Crystal & Space group & Case & Method & Remark & Result \\
\hline
calcium zinc oxide (Ca$_2$ZnO$_3$) & C2/c & - & r2SCAN & - & net spin moment 0.00 Bohr magnetons per atom \\
titanium tantalum nitride (TiTaN$_2$) & P4/mmm & neutral N-site vacancy, N-rich limit & r2SCAN & - & E$_{form}$ 1.41 eV \\
Zr3GeC & Cmcm & (011) surface & r2SCAN & - & WF 3.62 eV \\
zirconium tin oxide (ZrSnO$_4$) & Cmmm & Zn in an interstitial position & a hydrogen-like model (on r²SCAN's band mass) & a hydrogen-like estimate & defect donor level below the conduction band edge 0.02 eV; depth of the deepest CTL from the closest band edge 0.07 eV \\
rubidium neodymium tungsten oxide (RbNdW$_2$O$_8$) & C2/c & - & r2SCAN & 4f levels left out & computed bandgap 4.18 eV \\
silver magnesium aluminum selenide (AgMg$_2$AlSe$_4$) & I-42m & (110) slab & r²SCAN+rVV10 & - & E$_{surf}$ 0.61 J/m² \\
zirconium titanium silicide (Zr$_3$Ti$_2$Si$_3$) & P6$_3$/mcm & - & r2SCAN & - & mean atomic volume 17.5 Å³/atom \\
Ba2InNbO6 & Fm-3m & - & HSE06 & - & mean atomic volume 14.2 Å³/atom \\
intermetallic Sc$_3$PdCu$_8$ & R-3m & - & r2SCAN & - & net spin moment 0.00 Bohr magnetons per atom \\
monoclinic zinc tungstate & - & - & DD-r²SCANH with spin-orbit coupling & - & computed bandgap 5.04 eV \\
CaHf(BO3)2 & R-3 & - & r²SCAN+rVV10 & - & mean atomic volume 11.1 Å³/atom \\
LaGaTe2 & P21/m & - & r²SCAN+rVV10 & - & mass per unit volume 6.56 g/cc; formation energy ΔE$_{cp}$ relative to the most competing phases 23 meV/atom; crystal binding energy relative to isolated atoms 4.33 eV atom⁻¹ \\